First-principles data

Calculations on AgAuSn8 (space group C222) with LDA yield an electronic DOS in a window of about ±0.2 eV centered on the Fermi energy of 0.451 states/eV per atom. With GGA-PBE, we obtain for AgPd (space group P3m1) (+2.4% biaxial strain in the (11-20) plane) an electronic DOS in a window of about ±0.2 eV centered on the Fermi energy of 0.766 states/eV per atom, an average Fermi velocity of 4.273 10⁵ m/s, a strain energy of 11.20 meV atom⁻¹ and a ⟨σ_∥⟩ (tension positive) of 4.468 GPa. With revTPSS, we obtain for Ge2Ga2S5 (space group P-3m1) an electronic DOS in a window of about ±0.2 eV centered on the Fermi energy of 0.088 states/eV per atom. With LDA, we obtain for WMo (space group Cmmm) an electronic DOS in a window of about ±0.2 eV centered on the Fermi energy of 0.556 states/eV per atom and an average Fermi velocity of 7.719 10⁵ m/s. With r2SCAN+rVV10, we obtain for VTa2NbN4 (space group P3m1) (at 1.5 GPa) an electronic DOS in a window of about ±0.2 eV centered on the Fermi energy of 0.307 states/eV per atom. Calculations on W2CuAl5 (space group P4/mmm) (+1.6% biaxial strain in the (110) plane, other dimensions held) with GGA-PBE (remark: doubtful) yield an electronic DOS in a window of about ±0.2 eV centered on the Fermi energy of 0.130 states/eV per atom and a ⟨σ_∥⟩ (tension positive) of 6.055 GPa. Calculations on GaAlNAs (space group Pmm2) with GGA-PBE yield an electronic DOS in a window of about ±0.2 eV centered on the Fermi energy of 0.151 states/eV per atom and an average Fermi velocity of 4.595 10⁵ m/s. With GGA-PBE, we obtain for Sr2Tl2NP (space group Pmmm) (at 1 GPa) an electronic DOS in a window of about ±0.2 eV centered on the Fermi energy of 0.464 states/eV per atom. Calculations on TiNbRu2 (space group P4/mmm) (+1.2% shear strain between [110] and [001]) with PBE+rVV10L yield an electronic DOS in a window of about ±0.2 eV centered on the Fermi energy of 0.800 states/eV per atom and an average Fermi velocity of 3.287 10⁵ m/s. Calculations on Ga3N2As (space group Imm2) (+2.25% shear strain between [100] and [010]) with r2SCAN+D3(BJ) yield an electronic DOS in a window of about ±0.2 eV centered on the Fermi energy of 0.030 states/eV per atom. Calculations on HfZrW2Mo2 (space group Imm2) with TPSS yield an electronic DOS in a window of about ±0.2 eV centered on the Fermi energy of 0.483 states/eV per atom. Calculations on Ru3Pt (space group Pmm2) with LDA yield an electronic DOS in a window of about ±0.2 eV centered on the Fermi energy of 1.065 states/eV per atom and an average Fermi velocity of 3.902 10⁵ m/s. Calculations on AlV (space group P4/mmm) with GGA-PBE yield an electronic DOS in a window of about ±0.2 eV centered on the Fermi energy of 0.734 states/eV per atom, an average Fermi velocity of 3.590 10⁵ m/s, a stiffness matrix element C11 of 310.8 GPa, a stiffness matrix element C12 of 27.43 GPa, a stiffness matrix element C13 of 96.25 GPa and a stiffness matrix element C33 of 235.2 GPa. With GGA-PBE, we obtain for Sr2HfRuO6 (space group I4/m) an electronic DOS in a window of about ±0.2 eV centered on the Fermi energy of 0.267 states/eV per atom, a spin polarisation in the vicinity of the Fermi level of -98.13 % and a largest local spin magnetic moment μ_spin of 1.406 μB. Calculations on AlIn3N2As2 (space group Pm) (-1.5% uniaxial strain along [100]) with PBE+D3(BJ) yield an electronic DOS in a window of about ±0.2 eV centered on the Fermi energy of 0.136 states/eV per atom, a strain energy of 0.512 meV atom⁻¹ and a stress along the uniaxial loading direction (positive for tension) of -0.557 GPa. Calculations on Sb2V2P3Cl3 (space group Pmm2) (at 0.5 GPa) with AM05 yield an electronic DOS in a window of about ±0.2 eV centered on the Fermi energy of 0.709 states/eV per atom, a spin polarisation in the vicinity of the Fermi level of 40.59 % and a largest local spin magnetic moment μ_spin of 1.799 μB. With GGA-PBE, we obtain for AuZn2Ga2 (space group Ccc2) (remark: doubtful: the k-mesh, or the interpolation on it, may be too coarse) an electronic DOS in a window of about ±0.2 eV centered on the Fermi energy of 0.308 states/eV per atom. With r²SCAN, we obtain for an ultrathin sheet of LiTa2S4 an electronic DOS in a window of about ±0.2 eV centered on the Fermi energy of 0.332 states/eV per atom. With rev-vdW-DF2, we obtain for Sn4C3Ge (space group R3m) (+2.4% biaxial strain in the (0001) plane) an electronic DOS in a window of about ±0.2 eV centered on the Fermi energy of 0.151 states/eV per atom. With r²SCAN, we obtain for FePd2PtNi4 (space group P4mm) an electronic DOS in a window of about ±0.2 eV centered on the Fermi energy of 0.960 states/eV per atom, a spin polarisation in the vicinity of the Fermi level of -67.99 % and a largest local spin magnetic moment μ_spin of 3.251 μB. With revPBE, we obtain for WNb3 (space group Pmma) (on the lattice of WMo3) an electronic DOS in a window of about ±0.2 eV centered on the Fermi energy of 0.893 states/eV per atom. With GGA-PBEsol, we obtain for Mg4MnO5 (space group I4/mmm) (-1% biaxial strain in the (001) plane) an electronic DOS in a window of about ±0.2 eV centered on the Fermi energy of 0.068 states/eV per atom, a spin polarisation in the vicinity of the Fermi level of -9.68 %, a largest local spin magnetic moment μ_spin of 4.175 μB, a strain energy of 1.969 meV atom⁻¹ and a ⟨σ_∥⟩ (tension positive) of -3.040 GPa. Calculations on MoCSi (space group I4mm) with rSCAN yield an electronic DOS in a window of about ±0.2 eV centered on the Fermi energy of 0.602 states/eV per atom and an average Fermi velocity of 4.665 10⁵ m/s. Calculations on BiGaSb2Te6 (space group R3m) with r2SCAN+rVV10 yield an electronic DOS in a window of about ±0.2 eV centered on the Fermi energy of 0.122 states/eV per atom.